Computed values

When a (001)-oriented film of Ni6Fe5Ge (≈10-Å-thick layer with the outermost Fe substituted by Mn, indices in the ordered crystal's lattice basis) is calculated with HSE, the theoretical E_gap is 0.0 eV.
We ran EV93 on monoclinic PbLi2GeS3Se in Cm (remark: doubtful) and found that its directional harmonic mean hole mass ⟨1/mh*⟩⁻¹ is 0.567 mₑ.
When neutral Li in an interstitial position in monoclinic ordered Sn0.0625Ge0.375Si0.5625 in Pm (supercell size: 32 atoms, reference: pure elements) is calculated with r²SCAN+SOC (remark: doubtful: it includes the strain energy of another functional's geometry), the E_form is 0.2 eV.
When CoAuIn3 in P3m1 is calculated with GGA-PBEsol (remark: without LO-TO splitting), the highest phonon wavenumber at q = 0 (without LO–TO splitting) is 188 1/cm.
We ran MS-B86bl on the (11-20) surface of trigonal ordered In0.5Al0.5P0.25As0.75 in P3m1 (t_film = 10.3 Å) and found that its electron affinity is 3.6 eV.
When an Y atom occupying an Ir lattice site in trigonal IrGe4 in P3121 (substitution level 1/6) is calculated with rMS-RPBEl (remark: doubtful: it includes the strain energy of another functional's geometry), the ΔE_sub is 1.8 eV.
We ran GGA-PBEsol on a Sn atom occupying a Ge lattice site (3-fold site) in monoclinic PtLaGe2 in P21/m (substitution level 1/16) and found that its ΔE_sub is 0.3 eV.
We ran GGA-PBEsol on a neutral Sn-on-As antisite in Y10Sn3As3 in P-62m (32-atom cell, from the pure elements) and found that its E_form is 0.8 eV.
When a 2D sheet of monoclinic Pt3VS2Se6 in Pm (2L) is calculated with DFT-LDA, the density of states within about 0.2 eV of the Fermi energy is 0.309 states/eV per atom, the degree of spin polarisation around EF is 65.68 % and the max. atomic spin moment ms is 1.118 μB.
When a neutral Rh vacancy defect (site 2 of 2) in triclinic Bi2Rh (24-site supercell) is calculated with r²SCAN, the density of states within about 0.4 eV of the Fermi energy is 0.354 states/eV per atom.
When a neutral W-on-Mo antisite in a sheet of WMo2O8 (33-atom cell, from the pure elements) is calculated with r²SCAN (remark: doubtful), the E_form is -0.2 eV.
We ran GGA-PBEsol on a Zn atom occupying a Ni lattice site in hexagonal NiBaO3 in P63mc (substitution level 1/6) and found that its total spin moment ms of the cell is 1.9 μB and its max. atomic spin moment ms is 0.162 μB.
When an As atom occupying a S lattice site (site 3 of 3) in hexagonal AlNiY3S7 in P63 (substitution level 1/14) is calculated with r²SCAN, the total spin moment ms of the cell is 3 μB and the max. atomic spin moment ms is 1.205 μB.
We ran GGA-PBEsol on tetragonal Pt2CoFe2Mn in P4mm (remark: doubtful) and found that its atomic volume is 12 Å³ per atom.
We ran GGA-PBEsol on the (100) surface of Cs3ReO4 in I-42m (16.8 Å film) and found that its electron affinity is 2.1 eV.
We ran HSE on the (001) surface of NbPt8 in I4/mmm (3.9 Å film) (remark: doubtful: it includes the strain energy of another functional's geometry) and found that its surface energy γ is 2.2 J/m2.
We ran r²SCAN-L on an Ir atom occupying a Si lattice site in AlB2-type YSi2 (with 2.08% iridium) and found that its density of states within about 0.4 eV of the Fermi energy is 0.477 states/eV per atom.
We ran GGA-PBEsol on a neutral Co-on-Ti antisite in TiTaIr2Co4 in Pmm2 (32-atom cell, from the pure elements) and found that its E_form is 2.8 eV.
When BP (F-43m) is measured, the refractive index is 3.1 (zincblende, visible range). We ran r²SCANh on zinc-blende BP in F-43m and found that its threshold energy for strong absorption (10 per micrometer) is 4.193 eV, its reflectivity at 589 nm is 24.96 %, its real refractive index (589 nm) is 2.997, its extinction coefficient k at 589 nm is 0.000, its real refractive index (193 nm) is 5.350 and its extinction coefficient k at 193 nm is 1.752.
When a B atom occupying a Ge lattice site in orthorhombic CuGeO3 in Pmma (substitution level 1/8) is calculated with HSE06+D3(BJ) (remark: not the ground state; doubtful: it includes the strain energy of another functional's geometry), the ΔE_sub is 0.7 eV.
We ran revTPSS on monoclinic CoI3 in C2/m and found that its theoretical E_gap is 0.7 eV.
We ran r²SCAN on the (100) surface of Mg2YIn3 in Cmmm (9.0 Å film) and found that its surface energy γ is 0.9 J/m2.
When the (010) surface of monoclinic SnGe2SeTe2 in Cm (t_film = 6.3 Å) is calculated with optB86b-vdW, the electron affinity is 4.4 eV.
When the (11-20) surface of rhombohedral CrScAs2 in R-3m (t_film = 3.8 Å) is calculated with HSE, the theoretical E_gap is 0.0 eV.
When the (11-20) surface of rhombohedral InTi2S in R3m (t_film = 6.7 Å) is calculated with r²SCAN, the density of states within about 0.2 eV of the Fermi energy is 0.890 states/eV per atom.
We ran r²SCAN+D3(BJ) on monoclinic PtHf2Se4S2 in Cm and found that its atomic volume is 23 Å³ per atom.
When a Ta atom occupying a Zr lattice site in orthorhombic W2ZrO8 in Pmn21 (substitution level 1/4) is calculated with HLE16, the total spin moment ms of the cell is 0.999 μB and the max. atomic spin moment ms is 0.527 μB.
When orthorhombic Cu2AgAsSe2S2 in Fmm2 is calculated with LC-ωPBE, the theoretical E_gap is 5.6 eV.
We ran rev-vdW-DF2 on monoclinic ReWS4 in Cm and found that its density of states within about 0.2 eV of the Fermi energy is 0.449 states/eV per atom.
We ran r²SCAN+rVV10 on monoclinic IrIBr2 in C2 and found that its atomic volume is 29 Å³ per atom.
When the (010) surface of orthorhombic ordered PbSe0.8Te0.2 in Immm (t_film = 9.3 Å) is calculated with DFT-LDA, the valence band maximum below the vacuum level is 4.8 eV.
When orthorhombic Rh5IrV2 in Amm2 is calculated with rev-vdW-DF2, the density of states within about 0.4 eV of the Fermi energy is 0.693 states/eV per atom.